Computed values

According to harmonic transition-state theory on RPBE//rev-vdW-DF2, PF3* dissociation to PF2* + F* at the (111) surface of platinum has a log10 of the forward rate constant in s⁻¹ at 200 °C of -2.8, a log10 of the forward rate constant in s⁻¹ at 300 °C of -0.1, a log10 of the forward rate constant in s⁻¹ at 400 °C of 1.8, a log10 of the backward rate constant in site⁻¹ s⁻¹ at 300 °C and unit coverages of 8.8 and a log₁₀ of the surface reaction probability per collision from the gas phase at 300 °C of -8.1. At the DFT (r2SCAN) level, a Zn atom (neighbours O at 1.91, 2.02, 2.09, 2.10 and 2.37 Å; nearest metal In at 2.99 Å) in amorphous 4:1:1 indium-gallium-zinc oxide (quenched, defect-free, sample ID 5) (remark: not checked against measurements; a learned potential made the glass) shows a Zn 1s XPS binding energy shift (initial-state approximation) referenced to the mean of all Zn sites in the defect-free film of -0.23 eV. According to DFT (r2SCAN), an O atom (bonded to 4 Zn; 3.00 Å from the defect) at interstitial H (charge +1; as a hydroxyl; nearest metals Zn at 2.3 Å, Zn at 2.4 Å, Zn at 2.6 Å, Zn at 2.7 Å and Zn at 2.8 Å) in amorphous In-Zn oxide (In:Zn = 1:5) (remark: such values missed their lab check; a learned potential made the glass; includes a lasting rearrangement of the glass) has a ¹⁷O quadrupole coupling constant (C_Q) of -2.06 MHz and an electric-field-gradient (EFG) asymmetry η of 0.48. According to r²SCAN + T-matrix and Boltzmann transport, a Cd atom occupying an In lattice site (Cd_In) in zinc-blende AsIn [F-43m] (net charge -1 per defect, number density 1 x 10^20/cm^3, scattering by free charge carriers excluded) (remark: this method missed its lab check on dopants that give free carriers; the defect's scattering is probably a little low; the host's gap nearly or wholly closes in this functional) has a drop in κ_lat at room temperature of 18 % and an increase in thermal resistivity at room temperature of 9.1 m K/kW. According to DFT (r2SCAN), an O atom (bonded to 1 Ga and 3 Zn; 2.63 Å from the defect) at an O vacancy holding one H (charge -1; as H on metal; the missing O was bonded to 5 Zn; nearest metals Zn at 2.0 Å, Zn at 2.0 Å, Zn at 2.2 Å, Zn at 2.4 Å and Zn at 2.5 Å) in amorphous Ga-Zn-O with Ga:Zn = 1:5 (remark: not checked against measurements; a learned potential made the glass; it may ionize in a larger cell; metals trap two of the electrons, and in HSE06 such forms are almost never as stable as charge +1; without the cell's charged background, about 0.2 eV higher per unit of positive charge; with the core hole its sign may differ) has an O 1s XPS binding energy shift (initial-state approximation) referenced to the mean of all O sites in the defect-free film of 0.22 eV and an initial-state ΔBE(O 1s) vs. the same atom without the defect of 0.05 eV. According to DD-PBE0 on HSE06 geometries, the La-vacancy pair (La_Hf–V_O) in HfO4Si [I4_1/amd] (charge 0, spin 1/2, about Cs symmetry, nucleus: O with 1 Si at 1.61 Å and 2 Hf at 2.21 to 2.25 Å, 1.61 Å from the atom with the most spin) (remark: this charge is never the stable one) has a ¹⁷O isotropic hyperfine coupling constant of -58.3 MHz, a uniaxial hyperfine constant b of the oxygen-17 nucleus (A∥ = a + 2b) of -14.2 MHz, a ¹⁷O nuclear quadrupole coupling e²Qq/h of 3.64 MHz and a net unpaired spin inside the atomic Voronoi polyhedron of 0.089 electrons. According to optB88-vdW//rev-vdW-DF2, the reaction Cu(CF3C(O)CC(CF3)O)(cod)* → Cu(cod)* + CF3C(O)CC(CF3)O* on Cu(111) (cod: 1,5-cyclooctadiene) (remark: the same calculation in rev-vdW-DF2 missed its lab check; no saddle, as the path falls straight to the products; the top lies below the separated reactants or products) has an activation energy along the proposed path, from the adsorbed reactant of 0.00 eV. At the hybrid DFT (HSE06) level, a Fe atom occupying a Si lattice site (Fe_Si) in beta-CSi (3C polytype, charge +2, spin 1, about Td symmetry, nucleus: Si with 4 C at 1.88 to 1.89 Å, 5.34 Å from the atom with the most spin, mean of 12 alike) (remark: may be spin-contaminated) shows a net unpaired spin inside the atomic Voronoi polyhedron of 0.001 electrons and a p-projected spin magnetization within the atom's PAW sphere of 0.001 electrons. At the r²SCAN on r²SCAN+rVV10 geometries level, a surface O atom (bonded to 2 Ru, and to Si of the adsorbate; 0.6 Å above the adsorbate-free surface's top heavy atom) beside reacted SiH2(NEt2)2 (split into C8H20N2Si (on O and Ru) and 2 × H (on Ru)) on 0.25 ML O(hcp)/Ru(0001)-(2×2) (at a coverage of 0.57/nm²) (remark: other products may be lower) shows a ground-state q_Bader(O) of -1.27 e and a Bader atomic charge q(O) in the core-hole final state, hole charge counted of -0.85 e. At the rev-vdW-DF2//r²SCAN+rVV10 level, the reaction Pb* + 2 F* + 2 Sn(acac)2(g) → Pb vacancy + Pb(acac)2(g) + 2 SnF(acac)(g) at a top Pb atom (originally bonded to 7 F) on beta-PbF2 (111) (periodic surface cell, 1.35 nm² in area) (remark: r2SCAN+rVV10 missed its lab check on which materials etch; may include a rearrangement of the surface; the vacancy's form may be peculiar to r2SCAN+rVV10) shows an energy change of the overall reaction per etched atom of 2.61 eV. According to r²SCAN+rVV10, the band of the antisymmetric C-H stretch of CH3 bonded to N (3 modes per cell) at the reacting site after the step O-H* + Hf(NMe2)4 → O-Hf(NMe2)3* + HNMe2 on hydroxyl-terminated MgO(111) (bridging OH, 13.1 nm⁻²) (computational cell 0.9 nm² in area) (remark: such values missed their lab check in r2SCAN+rVV10; the product may have lower forms) has a harmonic vibrational frequency of the band's lowest mode of 3043 1/cm and a harmonic vibrational frequency of the band's highest mode of 3067 1/cm. According to hybrid DFT (HSE06), the Si-Zn pair (Si_Al–Zn_Al) in wurtzite AlN (charge +1, spin 1/2, about C1 symmetry, nucleus: N with 3 Al at 1.84 to 1.89 Å and 1 Zn at 1.95 Å, 3.28 Å from the atom with the most spin) has a ¹⁴N principal hyperfine coupling constant (smallest in magnitude) of -0.96 MHz, a ¹⁴N A-tensor eigenvalue of intermediate magnitude of -1.02 MHz, a ¹⁴N hyperfine A-tensor eigenvalue with the largest absolute value of 8.59 MHz and a core spin-polarisation contribution to the ¹⁴N Fermi contact term of -3.09 MHz. At the DLPNO-CCSD(T)/CBS//B3LYP-D4 plus ωB97M-V/SMD solvation with no outer waters level, the aqueous complexation reaction [Ir(H2O)6]³⁺ + C2H3O2⁻ = [Ir(C2H3O2)(H2O)5]²⁺ + H2O (ligand, in any protonation state: acetate) (remark: the same calculation in ωB97M-V/SMD missed its lab check; the method's mean absolute error on like measurements is 9.5 log units) shows a log10 of the stability constant at 25 °C of 18.2. At the PBEsol on HSE06 geometries level, the Ba-Ba pair (Ba_Hf–Ba_Hf) in m-HfO2 (charge -1, spin 1/2, about C1 symmetry, nucleus: Hf with 8 O at 2.12 to 2.32 Å, 2.32 Å from the atom with the most spin) (remark: this charge is never the stable one) shows a net unpaired spin inside the atomic Voronoi polyhedron of -0.009 electrons. At the hybrid DFT (HSE06) level, the Ca-vacancy pair (Ca_Zr–V_O) in monoclinic O2Zr (charge -1, spin 1/2, on the O site with 3 Zr at a mean 2.09 Å, about C1 symmetry, nucleus: Zr with 6 O at 2.05 to 2.27 Å, 3.48 Å from the atom with the most spin) (remark: not checked against measurements) shows an e²qQ/h (⁹¹Zr) of -45.8 MHz and an EFG asymmetry (Vxx − Vyy)/Vzz of 0.68. At the HSE06 on r²SCAN+rVV10 geometries level, monoclinic (P21/c) ZrO2 with Ga on 6.25% of the cation sites and compensating vacancies on 1.56% of the O sites (clamped to the polar phase's (001) plane at +2% biaxial strain, in its own lowest orientation, one quasi-random Zr30Ga2O63 cell) (remark: not checked against measurements) shows a calculated band gap (counting any defect levels) of 5.26 eV. At the DFT (r2SCAN) level, Sn on La's site in hexagonal La2O3 [P-3m1] (net spin 0 μB at charge +1 and 1 μB at charge 0, in a metastable form at charge +1) (remark: one charge is never the lowest (negative U); the host also self-traps holes; such energies were too low in their lab check) shows a vertical transition energy for radiative hole capture, initial charge state 0 of 0.94 eV and a vertical absorption energy for exciting a valence band electron to the defect at charge +1 of 3.37 eV. At the HISS level, an As-vacancy defect near the interface of pseudomorphically strained In0.5Al0.5As on In0.5Ga0.5As(001) (0.7 Å into the In0.5Ga0.5As from interface 1, at a site bonded to 1 Al + 1 Ga + 2 In, Fermi level at the VBM of In0.5Ga0.5As, against grey As) (remark: one site in one model; not checked against measurements) shows a defect formation energy in charge state +3 of 2.83 eV, a defect formation energy in charge state +2 of 2.99 eV, a defect formation energy in charge state +1 of 2.58 eV, a defect formation energy in charge state 0 of 3.56 eV, a defect formation energy in charge state -1 of 4.54 eV and a defect formation energy in charge state -2 of 5.98 eV. At the PBEsol on r²SCAN geometries level, one impact of a neutral 25 eV H atom on bare amorphous Al2O3 (perpendicular impact, aimed 0.79 Å laterally from an O atom 0.6 Å beneath the top and 0.88 Å from an Al atom 1.2 Å beneath the top, 0 K slab, at the instant of greatest force on the projectile) (remark: not checked against measurements; one trajectory, not a mean; a learned potential made the glass) shows a potential energy with respect to the substrate at rest and the projectile at infinite separation of 10.78 eV. At the LAK on r²SCAN geometries level, an O atom (bonded to 3 In; 2.44 Å from the defect) at interstitial H (charge -1; as H on metal; nearest metals Zn at 1.6 Å, In at 1.9 Å, In at 2.3 Å, Zn at 3.0 Å and Zn at 3.5 Å) in amorphous 3:1:1 indium-gallium-zinc oxide (remark: such values missed their lab check; a learned potential made the glass; usually not the lowest form at this charge) shows a ¹⁷O quadrupole coupling constant (C_Q) of 3.39 MHz. At the PW6B95-D3(BJ)//ωB97X-D3(BJ) level, the gas-phase protolysis Cu(iPr-amd) + CH3CH(CH3)OH → Cu(CH3CH(CH3)O) + HiPr-amd (HiPr-amd: N,N'-diisopropylacetamidine, iPr-amd: N,N'-diisopropylacetamidinate) (remark: the same calculation in ωB97M-V missed its lab check on transition metals' reaction enthalpies) shows a ΔrH(298 K) of 49.5 kJ/mol. According to hybrid DFT (HSE06), GaN (wurtzite), Ca content 8.33% and Nb content 4.17% of cation sites (zero stress, single Ga42Ca4Nb2N48 SQS, monodomain state) (remark: the same calculation in r2SCAN+rVV10 missed its lab check) has a d33 piezoelectric coefficient of 4.4 pm/V, a d31 piezoelectric coefficient of -2.0 pm/V, a d15 piezoelectric coefficient of -3.2 pm/V and an effective piezoelectric coefficient d33,f of a clamped film along c of 3.07 pm/V. According to r²SCAN+rVV10, the band of the symmetric Ir-C stretch of CH bonded to two C and Ir (one mode per cell) at the reacting site before the step C5H5* + H* → CpH (earlier: CpH dissociates at a bond to H) on bare Ir(111) (1.0 nm² cell) has a mean length of the bonds involved in the stretch of 2.200 Å, a Cartesian interatomic force constant along the bond of 3.8 eV/Å² and a contribution of the assigned motion to the band of 60 %. At the dielectric-dependent range-separated hybrid r²SCAN level, the Al adatom on free-standing monolayer SnS (puckered) (remark: the defect holds the carrier little better than the perfect sheet does; the same atoms are lower as another defect; an unsure charge correction; such values missed their lab check) shows a (-/2-) CTL above the VBM of 2.93 eV, a (-/2-) CTL below the CBM of 0.16 eV and an ε(-1/-2) − E_vac of -2.75 eV. At the DD-PBE0 on HSE06 geometries level, the Al-Li pair (Al_Ga–Li_Ga) in beta-Ga2O3 [C2/m] (charge 0, spin 1, on the Ga site with 4 O at a mean 1.84 Å and the Ga site with 6 O at a mean 2.00 Å, about C1 symmetry, nucleus: O with 3 Ga at 1.85 to 1.99 Å, 3.94 Å from the atom with the most spin) shows a ¹⁷O isotropic hyperfine coupling constant of -15.5 MHz, a uniaxial hyperfine constant b of the oxygen-17 nucleus (A∥ = a + 2b) of -10.6 MHz, a ¹⁷O nuclear quadrupole coupling e²Qq/h of 3.70 MHz and a net unpaired spin inside the atomic Voronoi polyhedron of 0.119 electrons. According to rev-vdW-DF2 on r²SCAN+rVV10 geometries, single Na atom on suspended 1H-MoS2 monolayer with a nearest opposite-face pair of S vacancies at 6% biaxial tension (remark: the same calculation in r2SCAN+rVV10 missed its lab check) has a −ΔE_ads at the most stable site, relative to the free atom of 2.44 eV and a relative energy of the deepest site (zero: adatom on pristine sheet) of -0.40 eV. At the DFT (r2SCAN) level, the Pt-Sb pair (Pt_Si–Sb_Si) in diamond cubic Si [Fd-3m] (total spin moment of 0 μB in the +1 charge state and 1 μB in the 0 charge state) (remark: such values missed their lab check) shows an emission bandwidth at 0 K for hole capture by a center of charge 0 of 0.10 eV. At the hybrid DFT (HSE06) level, a Sn atom occupying a Si lattice site (Sn_Si) in alpha-N4Si3 [P31c] (6c Wyckoff site, 4 N neighbors at an average of 1.74 Å, chemical potentials referenced to the elemental phases (Δμi = 0)) (remark: not checked against measurements) shows a defect formation energy at the valence band maximum (q = -4) of 25.36 eV. At the DFT (r2SCAN) level, a Zn atom (bonded to 4 O; 3.14 Å from the defect) at interstitial H (charge -1; as H on metal; nearest metals Zn at 1.7 Å, Zn at 1.8 Å, Zn at 2.8 Å, Zn at 3.1 Å and In at 3.5 Å) in amorphous In-Zn-O with In:Zn = 1:1 (remark: such values missed their lab check; a learned potential made the glass; usually not the lowest form at this charge) shows a zinc-67 quadrupolar coupling C_Q of 12.4 MHz and an electric-field-gradient (EFG) asymmetry η of 0.16. At the rev-vdW-DF2 level, an ordered monolayer of the amine C8H19N (R-NH2 → RNH2*, R = octyl) on clean Ag(111) single-crystal surface (remark: not checked against measurements; a small difference, which magnifies errors; at one density or more, not every molecule is bonded to the surface) shows a reaction energy per additional molecule as coverage goes from 3.97 to 4.63 nm⁻² (negative if favourable) of -0.8 eV and a reaction energy per additional molecule as coverage goes from 4.63 to 5.56 nm⁻² (negative if favourable) of -1.7 eV. According to DFT (r2SCAN), a Ga atom (bonded to 4 O; 3.96 Å from the defect) at an O vacancy (charge 0; the missing O was bonded to 3 Ga; nearest metals Ga at 1.9 Å, Ga at 2.2 Å, Ga at 2.4 Å, Ga at 2.6 Å and Ga at 3.9 Å) in amorphous In-Ga oxide (In:Ga = 1:5) (remark: not checked against measurements; a learned potential made the glass; with the core hole its sign may differ) has a Ga 1s XPS binding energy shift (initial-state approximation) referenced to the mean of all Ga sites in the defect-free film of 0.24 eV and an initial-state ΔBE(Ga 1s) vs. the same atom without the defect of 0.11 eV. According to HSE06 on r²SCAN geometries, a Ga atom (bonded to 4 O; 3.97 Å from the defect) at an O vacancy (charge +2; the missing O was bonded to 4 Zn; nearest metals Zn at 2.4 Å, Zn at 2.8 Å, Zn at 3.0 Å, Zn at 3.1 Å and Ga at 3.6 Å) in amorphous 1:3:6 indium-gallium-zinc oxide (remark: such values missed their lab check; a learned potential made the glass; includes a lasting rearrangement of the glass; the sign means little, as η is near 1) has a ⁷¹Ga quadrupolar coupling constant C_Q of 9.4 MHz.